HgScAu2Si2 in #187 by r²SCAN+SOC -> N(E) within ~0.2 eV of EF 0.292 states/eV per atom
Al5Ge in Cmmm by SG4 -> N(E) within ~0.2 eV of EF 0.409 states/eV per atom
Hf2V3Pt in #166, -1.5% strain applied along the [0001] axis by r²SCAN+D3(BJ) -> N(E) within ~0.2 eV of EF 0.788 states/eV per atom, energy difference ΔE with respect to the unstrained lattice 2.894 meV per atom, σ_uniaxial (tensile > 0) -3.756 GPa
Ta2Co3Cu in #166 by DFT-PBEsol -> N(E) within ~0.2 eV of EF 1.048 states/eV per atom, Voigt–Reuss–Hill shear modulus 122.1 GPa, Young's modulus E in the Hill approximation 316.4 GPa, elastic stiffness c11 440.9 GPa, elastic stiffness c12 163.7 GPa, elastic stiffness c13 165.2 GPa
MnNiAl in #129 by vdW-DF -> N(E) within ~0.2 eV of EF 0.821 states/eV per atom
infinite-layer SrCuO2 by DFT-r2SCAN -> N(E) within ~0.2 eV of EF 0.173 states/eV per atom, average electron speed at the Fermi level 6.940 10⁵ m/s
Cu3Sn in #194, +1.5% biaxial strain parallel to (11-20) by LDA (VWN) (remark: doubtful) -> N(E) within ~0.2 eV of EF 0.285 states/eV per atom
Pt3In2Te2 in #166 by AM05 -> N(E) within ~0.2 eV of EF 0.394 states/eV per atom
CaCuO2 in #123, -1.6% biaxial strain parallel to (110) by DFT-HSE06 -> N(E) within ~0.2 eV of EF 0.138 states/eV per atom
WAlS4 in #65 by DFT-PBEsol -> N(E) within ~0.2 eV of EF 0.592 states/eV per atom
VW2 in #139 by HISS -> N(E) within ~0.2 eV of EF 0.414 states/eV per atom, average electron speed at the Fermi level 7.158 10⁵ m/s
BaMgAg2Si in #119, at the lattice parameters of BaMgAg2Al by DFT-PBEsol -> N(E) within ~0.2 eV of EF 0.464 states/eV per atom, Drude ħω_p (rms average over x, y and z) 3.709 eV, in-plane Drude plasma frequency 3.927 eV, free-carrier plasma energy in the c direction 3.230 eV, ρ × λ (directional average) 21.13 10⁻¹⁶ Ω m², ab-plane ρ × λ 18.41 10⁻¹⁶ Ω m²